First-principles data

Calculations on Bi incorporated on the Sb sublattice (Bi_Sb) (site 3 of 3) in monoclinic Mo2Sb3 (C2/m) (on 1 of 18 sublattice sites) with GGA-PBEsol yield a substitutional energy of 0.68 eV. With SOGGA11, we obtain for orthorhombic Rh2W (Fmmm) a calculated electronic band gap of 0.00 eV. With PET-OMat-S (machine-learned potential), we obtain for the neutral Ca self-interstitial (Ca_i) in trigonal BaCaCu2Si2 (P-3m1) (24-atom supercell, referenced to the pure elements) a formation energy of 2.15 eV. With HSE, we obtain for zircon-type AsO4Sc a bulk modulus B_0 of 160 GPa.